- Ba2Pd3AgSb4 (P-4m2), neutral B interstitial, 30-atom cell: r²SCAN maximum atomic displacement in the host lattice 0.493 Å
- CsHgBiF6 (P312), neutral F interstitial, 27-atom cell: HSE06 maximum atomic displacement in the host lattice 0.600 Å
- triclinic In6GaSb7 (indium gallium antimonide) (No. 1), neutral O interstitial (O_i), simulation box of 28 atoms: r²SCAN maximum atomic displacement in the host lattice 0.545 Å
- triclinic CdZn7SeTe7 (No. 1), neutral native Se interstitial (Se_i), simulation box of 32 atoms: r²SCAN maximum atomic displacement in the host lattice 1.309 Å
- GeS2O8 (C2/m), neutral Li interstitial, 33-atom cell: r²SCAN+D3(BJ) maximum atomic displacement in the host lattice 0.303 Å
- tetragonal intermetallic SrIn6Ga2 (No. 123), neutral C interstitial (C_i), simulation box of 36 atoms: r²SCAN maximum atomic displacement in the host lattice 0.561 Å
- Cd3Zn2S2Te3 (Cm), neutral H interstitial, 30-atom cell: r²SCAN maximum atomic displacement in the host lattice 0.639 Å
- tetragonal intermetallic TaRh2Ga (No. 123), neutral Ga vacancy (V_Ga), simulation box of 32 atoms: r²SCAN maximum atomic displacement in the host lattice 0.096 Å
- triclinic NbS2F2 (No. 2), neutral native S interstitial (S_i), simulation box of 30 atoms: r²SCAN+D3(BJ) maximum atomic displacement in the host lattice 0.564 Å
- tetragonal intermetallic La5Zn2Sn (No. 140), neutral native La interstitial (La_i), simulation box of 32 atoms: r²SCAN (remark: doubtful: the result may have an error that comes from the set-up or the analysis) maximum atomic displacement in the host lattice 2.221 Å
- Hf4SeS (P-6m2), neutral O interstitial, 24-atom cell: r²SCAN maximum atomic displacement in the host lattice 0.083 Å
- hexagonal HfWRuC (hafnium tungsten ruthenium carbide) (No. 187), neutral H interstitial (H_i), simulation box of 32 atoms: r²SCAN maximum atomic displacement in the host lattice 0.115 Å
- tetragonal intermetallic Ni3Cu4 (No. 139), neutral H interstitial (H_i), simulation box of 35 atoms: r²SCAN maximum atomic displacement in the host lattice 0.067 Å
- Ca3MgPd8 (Cm), neutral C interstitial, 36-atom cell: r²SCAN maximum atomic displacement in the host lattice 0.492 Å
- Cs2RbFeF6 (Fm-3m), neutral Li interstitial, 30-atom cell: r²SCAN maximum atomic displacement in the host lattice 0.992 Å
- tetragonal CdFe2O4 (cadmium ferrite) (No. 141), neutral native O interstitial (O_i), simulation box of 28 atoms: r²SCAN maximum atomic displacement in the host lattice 0.836 Å